Simulation summary

| crystal | space group | system | method | remark | top zone-centre optical mode [cm⁻¹] |
|---|---|---|---|---|---|
| 1T-RhTe2 | P-3m1 | +1.2% biaxial strain in the (0001) plane | DFT (PBE) | without LO-TO splitting | 179 |